Simulation summary

| Formula | Space group | Functional | Remark | Calculated band gap [eV] |
|---|---|---|---|---|
| Zr2CrAu | P4/mmm, tetragonal | DFT-PBEsol | - | 0.00 |
| SrCaSnGeSe4 | P2/m, monoclinic | DFT-HSE06 | doubtful: the cells may differ in a second way, such as a distortion that only some of them made, so their differences needn't come from the stated change | 1.37 |